First-principles data

dissociation of adsorbed CO₂ into adsorbed CO and O on Rh(211) / harmonic transition-state theory on RPBE//rev-vdW-DF2 (remark: the reactant is unbound in this method, so this means little) / log10 k_fwd (s⁻¹) at 200 °C: 7.3 / log10 k_fwd (s⁻¹) at 300 °C: 8.3 / log10 k_fwd (s⁻¹) at 400 °C: 9.1
cyclo[C(C(C)(CH₃))CHCC(CH₂)CHCH](ads) + O(ads) → cyclo[C(C(C)(CH₃))CCC(CH₂)CHCH](ads) + OH(ads) on Ru(0001) / harmonic transition-state theory on r2SCAN+rVV10//rev-vdW-DF2 (remark: the same calculation in rev-vdW-DF2 missed its lab check on barriers; the barrier may be too low, as DFT didn't follow the whole path) / log10 of the forward reaction rate per site in s⁻¹ at unit coverages and 200 °C: -6.1 / log10 of the forward reaction rate per site in s⁻¹ at unit coverages and 300 °C: -2.7 / log10 of the forward reaction rate per site in s⁻¹ at unit coverages and 400 °C: -0.2 / log10 of the reverse rate constant in s⁻¹ at 300 °C, per site at unit coverages: 6.4
reaction MoH2(Cp)* → MoH(Cp)* + H* on Mo(321) / harmonic transition-state theory on rev-vdW-DF2 (remark: this method missed its lab check on barriers; the barrier may be far too high, as the path may not begin at the reactant's lowest pose) / log10 k_fwd (s⁻¹) at 200 °C: 9.1 / log10 k_fwd (s⁻¹) at 300 °C: 10.0 / log10 k_fwd (s⁻¹) at 400 °C: 10.7 / log10 of the reverse rate constant in s⁻¹ at 300 °C, per site at unit coverages: 8.5
reaction Si2H6* → 2 SiH3* on Si-terminated hexagonal MoSi2(10-11) / harmonic transition-state theory on rev-vdW-DF2 (remark: this method missed its lab check on barriers; the saddle is mainly another motion than the bond's breaking) / log10 k_fwd (s⁻¹) at 200 °C: 3.4 / log10 k_fwd (s⁻¹) at 300 °C: 4.8 / log10 k_fwd (s⁻¹) at 400 °C: 5.8 / log10 of the reverse rate constant in s⁻¹ at 300 °C, per site at unit coverages: -4.9 / log₁₀ of the surface reaction probability per collision from the gas phase at 300 °C: -6.9
reaction Ir(acac)* + O* → Ir(CH3C(O)CC(CH3)O)* + OH* on Ir(111), acac: acetylacetonate / harmonic transition-state theory on optB88-vdW//rev-vdW-DF2 (remark: the same calculation in rev-vdW-DF2 missed its lab check on barriers) / log10 of the forward reaction rate per site in s⁻¹ at unit coverages and 200 °C: 5.1 / log10 of the forward reaction rate per site in s⁻¹ at unit coverages and 300 °C: 6.6 / log10 of the forward reaction rate per site in s⁻¹ at unit coverages and 400 °C: 7.7 / log10 of the reverse rate constant in s⁻¹ at 300 °C, per site at unit coverages: 7.9
CCC* → C2* + C* step on the tetragonal WSi₂(112) surface with Si termination / harmonic transition-state theory on optB88-vdW//rev-vdW-DF2 (remark: the same calculation in rev-vdW-DF2 missed its lab check on barriers; the surface itself rearranges) / log10 k_fwd (s⁻¹) at 200 °C: -6.9 / log10 k_fwd (s⁻¹) at 300 °C: -3.4 / log10 k_fwd (s⁻¹) at 400 °C: -0.9 / log10 of the reverse rate constant in s⁻¹ at 300 °C, per site at unit coverages: 4.3
the reaction SiHCH3* → CH3* + SiH* on Si/Ti-terminated C54-TiSi2(131) (axes a < b < c) / harmonic transition-state theory on rev-vdW-DF2 (remark: this method missed its lab check on barriers) / log10 k_fwd (s⁻¹) at 200 °C: 5.2 / log10 k_fwd (s⁻¹) at 300 °C: 6.5 / log10 k_fwd (s⁻¹) at 400 °C: 7.4 / log10 of the reverse rate constant in s⁻¹ at 300 °C, per site at unit coverages: 8.6
the reaction Ti(CH3CH(CH3)O)N* → Ti(CH3CH(CH3)O)* + N* on N/Ti-terminated TiN(100) / harmonic transition-state theory on optB88-vdW//rev-vdW-DF2 (remark: the same calculation in rev-vdW-DF2 missed its lab check on barriers) / log10 k_fwd (s⁻¹) at 200 °C: -22.1 / log10 k_fwd (s⁻¹) at 300 °C: -15.8 / log10 k_fwd (s⁻¹) at 400 °C: -11.4 / log10 of the reverse rate constant in s⁻¹ at 300 °C, per site at unit coverages: 10.5